Task: estimate the PBE0-D3(BJ) result for the gas-phase reaction WOF4 → WF4 + O.
Answer: W-O distance to the leaving ligand in the reactant 1.666 Å, total Wiberg-Mayer bond order to the leaving ligand 1.96, relaxed force constant of the bond that breaks 1038 N/m, Bader charge on the leaving ligand in the reactant -0.80 e and electronic dissociation energy to unrelaxed fragments 759 kJ/mol

Q: What does transition-state theory on rev-vdW-DF2//r²SCAN+rVV10 give for the reaction Mo(C6H6)2 → C12H11Mo* + H* (by C-H scission) on clean W(110) (1.13 nm² supercell, gas pressure 10 Pa) (remark: this method missed its lab check on sticking probabilities; crowded by its periodic images; the adsorbed molecule has a nearly broken bond)?
A: The Arrhenius activation energy of the reaction from the adsorbed state (250 °C) is 1.25 eV and the log10 of the rate constant of the reaction from the adsorbed state in s⁻¹ (250 °C) is 2.7.

Task: estimate the r²SCAN+rVV10 result for the reaction Si-C + HF → Si-F + H-C of one molecule with one Si-C bond in SiOCN glass (H atomic fraction 11%, model stoichiometry Si40O40N18C10H14) (at one 1.98 Å bond picked for a low transition state, with the attacked Si bonded to 2 O, 1 N and 1 C, and the leaving C to 2 H and 2 Si at angles of 97°, 109° and 140° to the bond, at the transition state) (remark: the glass is a bond-switching model).
Answer: imaginary wavenumber with the rest of the glass held still 627 cm-1, distance from the attacked Si to the leaving C 2.29 Å, distance from the attacked Si to the molecule's F 2.02 Å, distance from the molecule's F to the transferred H 1.07 Å and distance from the leaving C to the transferred H 1.58 Å

Task: estimate the HSE06 on r²SCAN geometries result for an O atom (bonded to 2 In, 1 Ga and 1 Zn; to 1 In, 1 Ga and 1 Zn without the defect; 2.99 Å from the defect) at interstitial H (charge +1; as a hydroxyl; nearest metals In at 2.6 Å, In at 2.7 Å, In at 2.8 Å, Ga at 2.8 Å and In at 2.9 Å) in amorphous In-Ga-Zn oxide (In:Ga:Zn = 3:1:2) (remark: such values missed their lab check; a learned potential made the glass).
Answer: quadrupole coupling C_Q of ¹⁷O -3.55 MHz

Q: What does r²SCAN-D4//ωB97X-D3(BJ) give for the gas-phase ion-pair formation e⁻ + MeNO2 → CH2NO2⁺ (rearranged) + H⁻ + e⁻ (parent molecule: nitromethane) (remark: not checked against measurements)?
A: The thermochemical threshold energy at 0 K is 12.75 eV.

Task: estimate the transition-state theory on r²SCAN+rVV10 result for the reaction BuSH → SBu* + H* (by S-H scission; BuSH = butanethiol) on amorphous MoO3 slab with a surface OH density of 4.1 per nm², modeling the native oxide on molybdenum (1.46 nm² supercell, gas pressure 10 Pa) (remark: this method missed its lab check on sticking probabilities; an upper limit; from a constrained structure, not a true saddle; one patch of a glass that a learned potential made; other bonds change too; the product can fall back, so it assumes a further step that takes 1 s; with estimated vibrations).
Answer: log10 of the net rate per site in s⁻¹, ignoring competing reactions (150 °C) -11.7, log10 of the net rate per site in s⁻¹, ignoring competing reactions (250 °C) -12.2, log10 of the net rate per site in s⁻¹, ignoring competing reactions (350 °C) -12.5 and log10 of the net rate per site in s⁻¹, ignoring competing reactions (450 °C) -12.7

Task: estimate the HSE06 on r²SCAN+rVV10 geometries result for P21/c HfO2 with 6.25% of the cations replaced by In and 6.25% by Ta (zero external stress, random alloy modelled by one Hf28In2Ta2O64 SQS) (remark: not checked against measurements).
Answer: calculated band gap (counting any defect levels) 5.2 eV

Task: estimate the r²SCAN+rVV10 result for a pseudomorphic Rh film on Hf(0001).
Answer: biaxial misfit strain (positive if stretched) (against its own fcc (111)) 18.9 %

Task: estimate the DLPNO-CCSD(T)/CBS//B3LYP-D4 plus ωB97M-V/SMD solvation result for the aqueous cleavage of the Si-H bond of SiH(SiH3)2-H (a cluster model of silicon) by two HF (associative reaction path, 1 M etchant as a preformed complex, 3 added explicit waters) (remark: this method missed its lab check; in ωB97M-V/SMD it lies below a neighboring minimum, so is no barrier from that side).
Answer: Gibbs energy of the second transition state relative to the separated reactants (Si-H breaks and H transfer, 25 °C) 103.9 kJ/mol

Task: estimate the r²SCAN result for an In atom (with a share of the trapped electrons; neighbours O at 2.11, 2.13, 2.21 and 2.25 Å; nearest metal Zn at 2.74 Å; 2.8 Å from the defect) at interstitial H (charge -1; as a hydroxyl; nearest metals Zn at 2.3 Å, Ga at 2.5 Å, Zn at 2.6 Å, In at 2.8 Å and Zn at 2.9 Å) in a-InGaZnO (In:Ga:Zn = 4:2:3) (remark: not checked against measurements; a learned potential made the glass; it may ionize in a larger cell; metals trap two of the electrons, and in HSE06 such forms are almost never as stable as charge +1; includes a lasting rearrangement of the glass; without the cell's charged background, about 0.2 eV higher per unit of positive charge; with the core hole its sign may differ).
Answer: initial-state In 1s binding-energy shift (relative to its element's mean in the defect-free film) -0.26 eV and initial-state In 1s binding-energy shift (relative to the same atom without the defect) 0.02 eV

Task: estimate the HSE06 on r²SCAN+rVV10 geometries result for polar orthorhombic (Pca21) Hf0.5Zr0.5O2 with La on 6.25% of the cation sites and compensating vacancies on 1.56% of the O sites ((001) film at -2% biaxial strain, one quasi-random Hf15Zr15La2O63 cell, uniform polarization reversal through the tetragonal structure) (remark: the tetragonal structure is distorted).
Answer: calculated band gap (at the transition state) 5.5 eV

Task: estimate the HSE06 result for H interstitial near the amorphous Al2O3/amorphous SiO2 interface (3.6 Å inside a-SiO2 from interface 2, coordinated by 1 O (q = +1) or 1 Si (q = -1)) (remark: one site in one model; this method missed its lab check; includes rebonding).
Answer: mass-weighted displacement ΔQ between the charge states (+1/-1) 8.3 amu^½ Å